Task: estimate the DFT-PBEsol result for Zr$_{2}$Cd$_{3}$ in #129 (lattice parameters set to Zr$_{2}$Au$_{3}$ values).
Answer: min. optical phonon freq. at Γ (imag. as negative) 23.80 cm-1

Task: estimate the DFT-r2SCAN result for Sr$_{3}$Cu$_{2}$Mg$_{2}$P$_{4}$ in #164.
Answer: min. optical phonon freq. at Γ (imag. as negative) 64.72 cm-1

Task: estimate the PET-OMat-S (machine-learned potential) result for Ag$_{2}$CuAl$_{3}$ in #65.
Answer: min. optical phonon freq. at Γ (imag. as negative) 61.11 cm-1

Task: estimate the PET-MAD-S 1.6 (machine-learned potential) result for FrNa2AsTe4 in I-42m.
Answer: min. optical phonon freq. at Γ (imag. as negative) 19.49 cm-1

Task: estimate the PET-OMat-S (machine-learned potential) result for ZrTa$_{2}$W in #123.
Answer: min. optical phonon freq. at Γ (imag. as negative) 84.82 cm-1

Q: What does DFT-r2SCAN give for Ti2TaVGe2 in P-4m2?
A: The min. optical phonon freq. at Γ (imag. as negative) is 114.0 cm-1.

Task: estimate the DFT-PBEsol result for CsAcTe2 in P63/mmc.
Answer: min. optical phonon freq. at Γ (imag. as negative) 23.22 cm-1, ε$_{∞}$ (isotropic average) 5.861, directionally averaged long-wavelength refractive index 2.421 and extraordinary minus ordinary refractive index -0.241

Task: estimate the MACE-MPA-0 (machine-learned potential) result for TaAg$_{2}$Ga$_{3}$ in #99 (lattice parameters set to TaAg$_{2}$Al$_{3}$ values).
Answer: min. optical phonon freq. at Γ (imag. as negative) 37.41 cm-1

Q: What does DFT-r2SCAN give for Sr$_{2}$ScO$_{3}$Cl in #129 (+1.5% uniaxial deformation along [110])?
A: The min. optical phonon freq. at Γ (imag. as negative) is 43.25 cm-1, the ε$_{∞}$ (isotropic average) is 3.562 and the directionally averaged long-wavelength refractive index is 1.887.

Task: estimate the DFT-r2SCAN result for Ba$_{2}$SrBr$_{6}$ in #189.
Answer: min. optical phonon freq. at Γ (imag. as negative) 49.81 cm-1, ε$_{∞}$ (isotropic average) 3.489, directionally averaged long-wavelength refractive index 1.868 and extraordinary minus ordinary refractive index -0.033

Task: estimate the DFT-r2SCAN result for B1 indium(II) selenide (+3% uniaxial deformation along [001]).
Answer: min. optical phonon freq. at Γ (imag. as negative) 42.09 cm-1

Q: What does DFT-HSE06 give for Fr$_{3}$CsBr$_{4}$Cl$_{4}$ in #38?
A: The min. optical phonon freq. at Γ (imag. as negative) is 18.55 cm-1.

Task: estimate the DFT-PBEsol result for Ru$_{4}$Ni$_{2}$AlIn$_{5}$ in #139.
Answer: min. optical phonon freq. at Γ (imag. as negative) 70.33 cm-1

Task: estimate the MACE-MPA-0 (machine-learned potential) result for Ca$_{8}$Pd$_{3}$Au in #89.
Answer: min. optical phonon freq. at Γ (imag. as negative) 22.61 cm-1

Task: estimate the r²SCAN+D3(BJ) result for Zr2Sn2PtS10 in P-3m1.
Answer: min. optical phonon freq. at Γ (imag. as negative) 15.58 cm-1

Q: What does DFT-PBEsol give for NiCu$_{3}$In$_{2}$ in #164 (ε$_{biax}$ = -1.2% in the (10$\bar{1}$0) plane)?
A: The min. optical phonon freq. at Γ (imag. as negative) is 73.46 cm-1.